DFT-PBEsol gives Mo$_{5}$Pt intermetallic (Cmmm) (cell parameters taken from V$_{5}$Pt) a mean distance to the nearest neighbour of 2.520 Å and a mean distance from the Mo site to its first shell of neighbours of 2.726 Å. PET-MAD-S 1.6 (machine-learned potential) predicts that Pt2In2Sn (P-3m1) has an elastic constant C44 of 34.48 GPa, a Poisson's ratio (Hill average) of 0.378, a longitudinal speed of sound in a polycrystal of 3.376 km/s, a transverse speed of sound in a polycrystal of 1.495 km/s and an elastic Debye temperature of 183.3 K. DFT-PBEsol predicts that Li2YO6I (R-3) has a lowest optical phonon at the zone centre (negative if imaginary) of 157.4 cm⁻¹, a mean electronic relative permittivity of 3.726, a long-wavelength refractive index (mean over directions) of 1.930 and a birefringence (extraordinary less ordinary index) of 0.031. DFT-r2SCAN predicts that Y$_{2}$Se$_{2}$Te (Immm) has a volume of 32 Å³/atom. DFT-r2SCAN gives cesium gold copper telluride (CsAuCuTe$_{2}$) (Cmme) a density of states within about 0.2 eV of the Fermi level of 0.448 states/eV per atom. DFT (LDA) gives K3SbTe3 (R3m) a formation energy of -0.7 eV/atom. DFT-r2SCAN gives In4GaPSb4 (R3m) a density of states within about 0.2 eV of the Fermi level of 0.070 states/eV per atom, a shear modulus (Hill average) of 22.34 GPa, a Young's modulus (Hill average) of 57.86 GPa, an elastic constant C11 of 76.53 GPa, an elastic constant C12 of 33.02 GPa and an elastic constant C13 of 27.84 GPa. MS2 gives magnesium platinum hydride (MgPtH$_{4}$) (Immm) a density of states within about 0.2 eV of the Fermi level of 0.009 states/eV per atom. DFT-HSE06 gives Mg$_{2}$NbIn intermetallic (P4/mmm) a bulk modulus of 85 GPa. DFT-r2SCAN predicts that Mg$_{2}$Zn$_{2}$S$_{3}$Te (Amm2) has a hole mass (harmonic mean over directions) of 0.454 m_e. DFT-HSE06 predicts that Rb2BaSrSb2 (P-4m2) has a lowest optical phonon at the zone centre (negative if imaginary) of 48.90 cm⁻¹. DFT (LDA) predicts that Y2Zn3Al (Cm) (remark: doubtful: it includes the strain energy of another functional's geometry) has a formation energy of -0.4 eV/atom. DFT-r2SCAN gives MoPt$_{2}$Al intermetallic (P4/mmm) (remark: without LO-TO splitting) a highest zone-center phonon frequency of 334 cm-1. MS2 gives AlB$_{2}$N$_{2}$P (I$\bar{4}$m2) (-1.5% [001] uniaxial strain) a calculated band gap of 1.5 eV. r²SCAN+D3(BJ)-ATM predicts that In$_{2}$Ga$_{2}$PAs$_{3}$ (P3m1) (2 GPa) has a calculated smallest direct gap of 0.346 eV. DFT-HSE06 predicts that WO$_{3}$ (tungstic oxide) (P$\bar{4}$2$_{1}$m) has a lattice constant a of 7.542 Å, a lattice constant c of 3.900 Å, a density of 6.943 g/cm³ and a mean distance from W to its 6 nearest neighbours of 1.922 Å. Experimentally, WO3 (P21/c) has a density of 7.16 g/cm³ (crystalline, approximate).